Computed values

ScBN₂ (P3m1, trigonal)
functional: rMS-RPBEl
remark: doubtful
electron effective mass: 0.28 m0

cubic potassium hexabromostannate (Fm-3m, cubic)
functional: DFT (LDA)
electron effective mass: 0.28 m0

zircon-type hafnium silicate, uniaxially strained by -0.75% along [110]
functional: DFT (PBEsol)
remark: doubtful
electron effective mass: 1.56 m0

CH₄As₂O (P-42₁m, tetragonal), pressure: 3 GPa
functional: HISS
remark: doubtful
electron effective mass: 0.64 m0

delafossite CuGaO2 (R-3m), +3.38% shear strain between [1-100] and [0001]
functional: hybrid DFT (HSE06)
electron effective mass: 0.46 m0

Sr₂SeTe (P4/nmm, tetragonal)
functional: SCAN
electron effective mass: 0.24 m0

Rb2CaMgSb2 (I4mm)
functional: N12
electron effective mass: 0.14 m0

Ta₃V₃N₁₀ (Amm2, orthorhombic), (001) plane strained biaxially by +1%
functional: DFT (PBEsol)
electron effective mass: 0.54 m0

In₄Ga₂Se₅S (P3m1, trigonal)
functional: BLYP+D3(BJ)
electron effective mass: 0.12 m0

Na₂LiAg₃C₆ (R32, rhombohedral)
functional: DFT (PBEsol)
electron effective mass: 0.40 m0

Ruddlesden-Popper strontium orthostannate (I4/mmm, tetragonal), pressure: 3 GPa
functional: vdW-DF-cx
electron effective mass: 0.35 m0

BaSrZrTiO₆ (F-43m, cubic)
functional: DFT (PBEsol)
electron effective mass: 0.58 m0

Pb₂Mg₂SSe₃ (P4mm, tetragonal), pressure: 6 GPa
functional: WC
electron effective mass: 0.24 m0

GaB3N4 (Imm2), at 2 GPa
functional: GFN1-xTB (tight binding)
electron effective mass: 0.77 m0

ScInPbCl₆ (P312, trigonal)
functional: WC
remark: doubtful
electron effective mass: 2.76 m0

Sr2CaZr3O9 (Pm)
functional: DFT (LDA)
electron effective mass: 0.72 m0